Ag3InAl2Se6 (space group I-4) by r2SCAN and r2SCAN+rVV10 -> static εr 9.2
orthorhombic PrGaO₃ by DFT-r2SCAN -> static εr 21.2 [measured: static permittivity = 24 (orthorhombic, at 1 MHz)]
Ho₂ZrS₅ (space group No. 62) by DFT-r2SCAN -> static εr 18.3
tetragonal Pb₃O₄ by DFT-r2SCAN -> static εr 15.6 [measured: static permittivity = 17.8]
Zn3Al2Te6 (space group R3) by r2SCAN and r2SCAN+rVV10 -> static εr 9.9
PtCrTaO6 (space group P42nm) by PBEsol+U -> static εr 17.1
Mn(BH4)2 (space group P-4n2) by r2SCAN and HSE06 -> static εr 4.9
Ba4AgCuO6 (space group Cmcm) by DFT-r2SCAN -> static εr 15.8
Sr6ScAl(BO3)6 (space group R-3) by DFT-r2SCAN -> static εr 10.1
Ni₂ZrSnO₆ (space group No. 146) by r2SCAN+U and HSE06 -> static εr 13.7
Sr3SbP (space group Pnma) by r2SCAN and r2SCAN+rVV10 -> static εr 17.4
MgMnF₅ (space group No. 2) by r2SCAN+U and HSE06 -> static εr 5.7
CdIn₂Se₄ (space group No. 121) by r2SCAN and r2SCAN+rVV10 -> static εr 10.3
columbite-type NiV2O6 (space group Pbcn) by r2SCAN+U and HSE06 -> static εr 24.3
PdTeO₃ (space group No. 11) by r2SCAN and r2SCAN+rVV10 -> static εr 9.5
GaAlSe₃ (space group No. 9) by r2SCAN and r2SCAN+rVV10 -> static εr 9.4
Gd4Zr3O12 (space group P1) by r2SCAN and HSE06 -> static εr 21.9
Sr2MnHfO6 (space group C2/m) by r2SCAN+U and HSE06 -> static εr 25.5
CaH2P2O7 (space group C2/c) by DFT-r2SCAN -> static εr 5.9
BaMnSbF (space group No. 129) by PBEsol+U -> static εr 14.8
Rb6Si2O7 (space group P21/c) by DFT-r2SCAN -> static εr 7.8
Ag₂HgGeTeS₃ (space group No. 8) by r2SCAN and r2SCAN+rVV10 -> static εr 15.2
LiCaN (space group Pnma) by DFT-r2SCAN -> static εr 12.1
ordered Rb₀.₅Li₀.₅Cl (space group No. 63) by r2SCAN and r2SCAN+rVV10 -> static εr 7.7